Computed values

rhombohedral lanthanum aluminium oxide (R-3c, rhombohedral), (V_Al–F_O) defect complex; r²SCAN (remark: the host may rearrange around F_O–v_Al(+1); the host may rearrange around F_O–v_Al(0); a level of F_O–v_Al may be missing); metastable transition level above valence band (+1/0): 0.40 eV